first transition state of Ga-N bond breaking in the aqueous etching of GaN by HCl (modeled with the Ga(OH)F(H2O)-NHGa(OH)2(H2O) cluster), 3 further explicit waters, etchant at 1 mol/L, its parts already together, a path on which the metal first binds the new group; at this point: Ga-Cl forms by ωB97M-V/SMD//B3LYP-D4 => Ga-N Wiberg bond order (bond to the leaving group) 0.55, intrinsic atomic orbital charge on the central Ga 1.35 e, intrinsic atomic orbital charge on the leaving N -0.96 e, Ga-Cl Wiberg bond order (forming bond) 0.21
SiHCH3(ads) → SiCH3(ads) + H(ads) on Ti5Si3(0001) with mixed Si/Ti termination by r2SCAN+rVV10//rev-vdW-DF2 (remark: not checked against measurements; run without spin, with rev-vdW-DF2's change with spin added; the program warned about an electronic state) => reaction energy (each species adsorbed separately) -0.88 eV
InGaZnO4 (amorphous, surface OH: 6.9 nm⁻²), band of the bend of OH bonded to two Zn (the higher in wavenumber of 2 such; one mode per cell) at the reacting site before the step O-H* + O-ZnEt* → (O)2Zn* + C2H6 (earlier: ZnEt2 binds at O-H and loses Et as C2H6), computational cell 1.2 nm² in area by r2SCAN+rVV10 (remark: not checked against measurements; one small patch, and a learned potential made the glass) => infrared intensity (per cell, field normal to the surface) 0.4 km/mol
bilayer of GaSe-type GaInSe2 (Se-In-Ga-Se from the bottom) on GaSe-type GaInSe2 (Se-Ga-In-Se from the bottom) sliding from AbbA BaaB to AbbA CbbC stacking, stacking sequence read from the bottom up, capital letters denote anions by rev-vdW-DF2 (remark: not checked against measurements) => lattice constant (fixed at the lone layer's) 3.904 Å
trinickel silicide (Ni3Si) (Pm-3m), Sn-on-Ni substitution (Sn_Ni), chemical potentials bounded by the elemental phases or spontaneous vacancy formation, competing compounds not considered by optB86b-vdW on r2SCAN geometries (remark: not checked against measurements) => solution energy (Ni-rich, Sn from bulk Sn) 1.85 eV, solution energy (Si-rich, Sn from bulk Sn) 1.24 eV
amorphous indium gallium oxide with an atomic In:Ga ratio of 1:2, O atom (bonded to 1 In and 2 Ga; 3.09 Å from the defect) at an O vacancy (charge +2; the missing O was bonded to 1 In and 2 Ga; nearest metals Ga at 2.1 Å, In at 2.1 Å, Ga at 2.2 Å, Ga at 2.6 Å and Ga at 3.4 Å) by r²SCAN (remark: such values missed their lab check; a learned potential made the glass) => quadrupole coupling C_Q of ¹⁷O 4.92 MHz, field-gradient asymmetry η 0.59
H2* → 2 H* on the (111) facet of CoSi2, Si-terminated and precovered with 9.9 Cl per nm², slab area 1.12 × 10⁻¹⁴ cm² per cell by optB88-vdW//rev-vdW-DF2 (remark: the same calculation in rev-vdW-DF2 missed its lab check on clean surfaces' barriers; the layer has a lower arrangement that the search missed; the barrier may be too high, as the path starts above the reactants' lowest state; the surface itself rearranges; counts from the reactant's rearranged layer; the top may be too high, as its layer is in a higher form than the reactant's; may include a further rebuilding of the surface; DFT didn't follow the whole path; the clean surface's value is doubtful) => energy of the transition state less that on the clean surface, both relative to the gas 0.98 eV
Al3O3N with an amorphous structure, reaction Al-O + HBr → Al-Br + H-O of one molecule with one Al-O bond, attack at Al bearing 2 O and 2 N, one 1.79 Å bond chosen as representative, leaving O attached to 3 Al with its other bonds 119° and 139° from it by r2SCAN+rVV10 (remark: a learned potential made the glass; other bonds change too; the molecule falls apart with no barrier; includes a lasting rearrangement of the glass) => zero-point correction to the reaction energy (from the free gas and the empty glass) 0.18 eV
TiTaN2 (I41/amd), Au substituting for N, alloy with ordered site occupancies by RPBE on r2SCAN geometries (remark: not checked against measurements) => solution energy (against bulk Au and N2) 6.66 eV
Si3N4 film on the Si(111) substrate, N atom (bonded to 3 Si at 1.69 to 1.77 Å; 3.5 Å from the defect's centre; 0.7 Å into the amorphous Si3N4 from the interface) at an N vacancy (charge +1; 1.2 Å into the amorphous Si3N4 from the interface) in a stack by r2SCAN ΔSCF on HSE06 geometries (remark: atoms' shifts narrowly missed their lab check; one small model of the interface; atoms move off their sites) => core-level N 1s binding-energy shift (relative to the same atom without the defect) 0.43 eV
amorphous In-Ga-Zn oxide (In:Ga:Zn = 3:2:1), hydroxyl's O at an O vacancy holding two H (charge +2) by HSE06 ΔSCF on r2SCAN geometries (remark: a learned potential made the glass) => scatter (1σ) of the core-level O 1s binding-energy shift (over 8 sites) 0.35 eV
amorphous Ga-Zn oxide (Ga:Zn = 2:1), Ga atom (neighbours O at 1.82, 1.87, 1.88 and 1.88 Å; nearest metal Ga at 2.87 Å; 2.18 Å from the defect) at an O vacancy holding two H (charge +1; as H2; the missing O was bonded to 2 Ga and 2 Zn; nearest metals Ga at 2.2 Å, Ga at 2.3 Å, Zn at 2.3 Å, Zn at 2.4 Å and Zn at 3.4 Å) by r²SCAN (remark: a learned potential made the glass; this form is never the stable one in HSE06) => net s spin on the atom (in its PAW sphere) 0.002 electrons, net p spin on the atom (in its PAW sphere) 0.002 electrons, net d spin on the atom (in its PAW sphere) 0.002 electrons
an O vacancy with added N near the interface of amorphous HfO2 on amorphous SiO2 (model 2), 0.3 Å into the amorphous HfO2 from interface 1 by HSE (remark: one site in one model) => net spin moment (charge state -1) 0.00 μB, length of the N atom's shortest bond, to Si (charge state -1) 1.657 Å, intrinsic atomic orbital (IAO) charge of the N atom (charge state -1) -1.08 e
tantalum hemicarbide (Ta2C) (P-3m1), F bound to the C vacancy by r²SCAN (remark: not checked against measurements) => log10 of the vacancies per host atom needed to trap half of the F (100 °C) -15.3, log10 of the vacancies per host atom needed to trap half of the F (400 °C) -9.0, log10 of the vacancies per host atom needed to trap half of the F (800 °C) -6.1
Rh (Fm-3m), cleavage through a sheet of Cu on Rh sites in the (111) plane, 4.0 Cu per nm² or 1 per 4 primitive cells of the plane, neutral cell, cut between atomic planes 2.19 Å apart by r²SCAN (remark: this method missed its lab check; r2SCAN probably overstates the clean faces' magnetism) => change in the relaxed work of separation per Cu atom (its segregation energy from the crystal to the new surface, negative if it embrittles) -0.29 eV, relative change in the relaxed work of separation (from the pure crystal's) -4.0 %
gaseous ScH(tBu)2, name: bis(tert-butyl)hydridoscandium by B2GP-PLYP-D3(BJ)//ωB97X-D3(BJ) (remark: not checked against measurements) => vertical ionization energy 7.41 eV, adiabatic ionization energy 6.68 eV, adiabatic electron affinity (the anion is rearranged) 0.51 eV, anion vertical detachment energy (the anion is rearranged) 0.85 eV
bare Ag(111), ordered monolayer of the sulfonic acid C6H6O3S (R-SO3H → RSO3* + ½ H2, R = phenyl), 4.63 molecules per nm², 2 per cell by optB88-vdW on rev-vdW-DF2 geometries (remark: not checked against measurements) => reaction energy per molecule (from the uncoated surface and the gas, negative if favourable) -1.49 eV
Os (P63/mmc), interstitial C, most stable site, C next to 6 Os by r²SCAN (remark: rough, from a coarse k-mesh) => relaxation volume 8.1 Å³
rhombohedral antimony telluride (R-3m), Cd-on-Sb substitution (Cd_Sb) by HSE => distance from the Cd atom to its nearest neighbour, Te (charge -1) 2.95 Å, displacement of the Cd atom from the lattice site (charge -1) 0.11 Å
C vacancy near the interface of a SiO2 layer on 4H-SiC(1-100), at a depth of 5.6 Å in the 4H-SiC from interface 2, site bound to 4 Si by HSE (remark: one site in one model; this method missed its lab check; includes rebonding) => vertical level above valence band of 4H-SiC (charge 0 to -1) 3.32 eV, relaxation energy after the vertical transition (charge 0 to -1) 0.67 eV, vertical level above valence band of 4H-SiC (charge -1 to 0) 2.08 eV, relaxation energy after the vertical transition (charge -1 to 0) 0.57 eV, mass-weighted displacement ΔQ between the charge states (0/-1) 5.6 amu^½ Å
amorphous indium zinc oxide (5:1 In:Zn) with one O replaced by F, O site originally coordinated by Zn (1.90 Å) and two In (2.09 and 2.22 Å) by r²SCAN (remark: a learned potential made the glass; not checked against measurements; one site in one model) => Fermi level, counted upwards from the conduction band minimum, at which the ion takes two electrons and parts into a neutral O vacancy and a distant ion (charge +1) 1.87 eV
silicon carbodiimide nitride (Si2CN4) (Aea2), Ba-on-C substitution (Ba_C) by HSE (remark: this charge state isn't settled) => distance from the Ba atom to its nearest neighbour, N (charge +1) 2.67 Å, displacement of the Ba atom from the lattice site (charge +1) 2.04 Å, distance from the Ba atom to its nearest neighbour, N (charge -1) 2.46 Å, displacement of the Ba atom from the lattice site (charge -1) 1.90 Å, distance from the Ba atom to its nearest neighbour, N (charge -2) 2.27 Å, displacement of the Ba atom from the lattice site (charge -2) 1.71 Å
AlTi2N (P6_3/mmc), MAX phase, tensile loading along [10-10] under uniaxial-stress conditions by r²SCAN => lowest phonon frequency (over a small supercell's wavevectors without the translations, negative if imaginary, at 17.5% tensile strain) 2.11 THz
theta-alumina, Hf–vacancy defect pair (Hf_Al–Va_Al), charge 0, spin 1, on the Al site with 4 O at a mean 1.77 Å and the Al site with 4 O at a mean 1.77 Å, about Cs symmetry by PBEsol on HSE06 geometries (remark: the ground state is unsure) => net spin on all the Al atoms -0.02 electrons, net spin on all the Hf atoms 0.00 electrons, net spin on all the O atoms 2.02 electrons